{"compound": "Ta3NbMo4", "space_group": "P4/mmm", "method": "GGA-PBEsol", "density of states within about 0.2 eV of the Fermi level [states/eV per atom]": 0.638}
{"compound": "WTiS2Se2", "space_group": "P-6m2", "system": "(0001) in-plane biaxial strain of -2.4%", "method": "r2SCAN+rVV10", "remark": "doubtful: the average over energy may be far from the value at the Fermi level itself, and can even change the other way", "density of states within about 0.2 eV of the Fermi level [states/eV per atom]": 0.341}
{"compound": "Ru-Co-Cu compound RuCo5Cu2", "space_group": "P-6m2", "method": "v2-sregTM", "density of states within about 0.2 eV of the Fermi level [states/eV per atom]": 0.909, "spin polarisation near the Fermi level [%]": -46.90, "largest spin moment on one atom [μB]": 1.707}
{"compound": "Ag-Mg-Tl compound Ag4Mg5Tl", "space_group": "P4/mmm", "method": "GGA-PBEsol", "density of states within about 0.2 eV of the Fermi level [states/eV per atom]": 0.286}
{"compound": "In2AlPAs2", "space_group": "P-3m1", "method": "revTPSS", "density of states within about 0.2 eV of the Fermi level [states/eV per atom]": 0.471}
{"compound": "Mn2Pt3Au3", "space_group": "Pmmm", "method": "r²SCAN", "density of states within about 0.2 eV of the Fermi level [states/eV per atom]": 0.244, "spin polarisation near the Fermi level [%]": 46.58, "shear modulus (Hill average) [GPa]": 64.25, "Young's modulus (Hill average) [GPa]": 172.6, "largest spin moment on one atom [μB]": 4.324, "Poisson's ratio (Hill average)": 0.343}
{"compound": "Ti3Co3NiPtAl2", "space_group": "Cm", "system": "uniaxial [010] strain of -3.6%, laterally clamped", "method": "GGA-PBEsol", "density of states within about 0.2 eV of the Fermi level [states/eV per atom]": 0.748, "spin polarisation near the Fermi level [%]": 5.71, "largest spin moment on one atom [μB]": 0.572, "energy relative to the unstrained cell [meV/atom]": 17.42, "uniaxial stress, positive in tension [GPa]": -11.80}
{"compound": "Pd-Cu compound Pd5Cu3", "space_group": "P4/mmm", "system": "in the Au5Cu3 lattice", "method": "GGA-PBEsol", "density of states within about 0.2 eV of the Fermi level [states/eV per atom]": 1.245, "shear modulus (Hill average) [GPa]": 37.23, "Young's modulus (Hill average) [GPa]": 99.64, "elastic constant C11 [GPa]": 154.9, "elastic constant C12 [GPa]": 62.67, "elastic constant C13 [GPa]": 92.44}
{"compound": "Ta-Co-Al compound Ta2Co3Al", "space_group": "P4/mmm", "method": "TPSS", "density of states within about 0.2 eV of the Fermi level [states/eV per atom]": 0.876}
{"compound": "Li7Al", "space_group": "P-1", "method": "r²SCAN", "density of states within about 0.2 eV of the Fermi level [states/eV per atom]": 0.362, "shear modulus (Hill average) [GPa]": 10.20, "Young's modulus (Hill average) [GPa]": 25.96, "Poisson's ratio (Hill average)": 0.272, "longitudinal speed of sound in a polycrystal [km/s]": 6.214, "transverse speed of sound in a polycrystal [km/s]": 3.476}
{"compound": "tin titanium telluride SnTiTe4", "space_group": "P2/m", "method": "r²SCAN", "density of states within about 0.2 eV of the Fermi level [states/eV per atom]": 0.386}
{"compound": "iridium copper nitride IrCuN4", "space_group": "Cmmm", "method": "r²SCAN", "density of states within about 0.2 eV of the Fermi level [states/eV per atom]": 0.633}
{"compound": "Ni-In compound Ni5In3", "space_group": "Cmmm", "system": "(010) in-plane biaxial strain of -0.8%", "method": "GGA-PBEsol", "density of states within about 0.2 eV of the Fermi level [states/eV per atom]": 0.578, "energy relative to the unstrained cell [meV/atom]": 1.126, "mean in-plane stress, positive in tension [GPa]": -1.671}
{"compound": "Fe3NiSi4", "space_group": "R3", "method": "rMS-RPBEl", "density of states within about 0.2 eV of the Fermi level [states/eV per atom]": 0.234, "spin polarisation near the Fermi level [%]": -19.72, "largest spin moment on one atom [μB]": 0.674}
{"compound": "barium zinc antimonide BaZnSb2", "space_group": "P4/nmm", "system": "ε_biax = +2.4% in the (001) plane, all other strains zero", "method": "rev-vdW-DF2", "remark": "doubtful", "density of states within about 0.2 eV of the Fermi level [states/eV per atom]": 0.169}
{"compound": "Hg-Pd-Ga-Al compound Hg3PdGa2Al3", "space_group": "P-62m", "method": "GGA-PBEsol", "remark": "doubtful", "density of states within about 0.2 eV of the Fermi level [states/eV per atom]": 0.407}
{"compound": "Ti-Co-Ag compound Ti4CoAg", "space_group": "P4/mmm", "method": "WC", "density of states within about 0.2 eV of the Fermi level [states/eV per atom]": 0.661, "spin polarisation near the Fermi level [%]": -0.34, "largest spin moment on one atom [μB]": 0.467, "magnetocrystalline anisotropy (positive for an easy axis) [meV/atom]": -0.001, "magnetocrystalline anisotropy per volume (positive for an easy axis) [MJ/m³]": -0.007, "orbital moment of the most magnetic element [μB]": 0.019}
{"compound": "TaAlGe", "space_group": "I4mm", "system": "on the lattice of WAlGe", "method": "MS-B86bl", "density of states within about 0.2 eV of the Fermi level [states/eV per atom]": 0.736, "mean Fermi velocity [10⁵ m/s]": 3.833}
{"compound": "ordered Tl2Se2.5Te0.5", "space_group": "I4/m", "method": "GGA-PBEsol", "density of states within about 0.2 eV of the Fermi level [states/eV per atom]": 0.531}
{"compound": "AgCu7", "space_group": "P-6m2", "method": "r²SCAN", "density of states within about 0.2 eV of the Fermi level [states/eV per atom]": 0.295}
{"compound": "Au-Sn compound AuSn", "space_group": "P4/mmm", "method": "r²SCAN", "density of states within about 0.2 eV of the Fermi level [states/eV per atom]": 0.425, "mean Fermi velocity [10⁵ m/s]": 12.28, "elastic constant C11 [GPa]": 84.05, "elastic constant C12 [GPa]": 81.56, "elastic constant C13 [GPa]": 82.65, "elastic constant C33 [GPa]": 89.43}
{"compound": "Ag-Ni compound Ag7Ni", "space_group": "C2/m", "method": "HISS", "density of states within about 0.2 eV of the Fermi level [states/eV per atom]": 0.253}
{"compound": "Ta-Cr-Mo compound Ta5Cr4Mo", "space_group": "P4/mmm", "system": "in the Ta5W4Mo lattice", "method": "HSE", "density of states within about 0.2 eV of the Fermi level [states/eV per atom]": 0.957}
{"compound": "W-Ag compound W4Ag", "space_group": "I4/m", "method": "r²SCAN", "density of states within about 0.2 eV of the Fermi level [states/eV per atom]": 0.724, "shear modulus (Hill average) [GPa]": 81.60, "Young's modulus (Hill average) [GPa]": 221.8, "elastic constant C11 [GPa]": 370.9, "elastic constant C12 [GPa]": 172.7, "elastic constant C13 [GPa]": 225.2}